First-principles data

| compound | symmetry | method | result |
|---|---|---|---|
| SnZrSe2Te2 | P-3m1 | r2SCAN+rVV10 | crystal density 5.933 g/cm^3; mean NN distance 2.788 Å; lattice parameter a 3.934 Å; cell length c 26.03 Å; avg. NN distance at the Sn site (6 neighbors) 2.831 Å |
| Ag2TiTe3 | Cmc21 | PBEsol | crystal density 5.954 g/cm^3; mean NN distance 2.633 Å; lattice parameter a 12.91 Å; b 7.498 Å; cell length c 7.450 Å; avg. NN distance at the Ti site (4 neighbors) 2.617 Å |